Simulation summary

With DFT (r2SCAN), we obtain for an additional F atom in a-Al60Ti40 (mean over cells, at the highest saddle of the easiest endless path) (remark: a learned potential made the glass) a F–host nearest-neighbor distance of 1.92 angstrom and a nearest-neighbour count of F of 3.7.